DFT results

compound; symmetry; functional; result
Y3Nb2Al9; #71; r2SCAN; mean ε2 over 800–2500 nm (interband only, no Drude term) 35
YRh2; #194; r2SCAN; "V_zz(Y) -0.19 ×10²¹ V/m²; η of the EFG at Y 0.00"
IrPtZn2; P4/mmm; r2SCAN; "V_zz(Zn) 0.52 ×10²¹ V/m²; η of the EFG at Zn 0.00; absolute value of eQV_zz/h at the zinc nucleus 1.53 MHz; highest nuclear quadrupole resonance frequency of zinc 0.458 MHz"
RbKNa2Te2; #99; r²SCAN+rVV10; atomic volume 35 Å^3/atom